Crystal & Space group & System & Method & Remark & Result \\
\hline
intermetallic Zr4PtCu & P2/m, monoclinic & - & DFT-r2SCAN & - & lattice constant a 4.632 Å; lattice constant b 4.634 Å; lattice constant c 5.983 Å; density 8.745 g/cm³; mean distance to the nearest neighbour 2.876 Å; mean distance from Zr to its 13 nearest neighbours 3.118 Å \\
1T-zirconium ditelluride & - & substitutional iridium on the zirconium site (Ir(Zr)), 1 in 9 & rVV10 & - & density of states within about 0.4 eV of the Fermi level 0.303 states/eV per atom \\
hafnium zirconium nitride (Hf3ZrN2) & C2/m, monoclinic & neutral nitrogen vacancy (V(N)) (next to 5 Hf and 1 Zr), 36-atom cell, from the pure elements & DFT-r2SCAN & doubtful & formation energy 4.1 eV \\
β-Sr2SiO4 & P21/c & Ag substituting for Si, 1 in 4 & DFT-r2SCAN & - & substitution energy 12.7 eV \\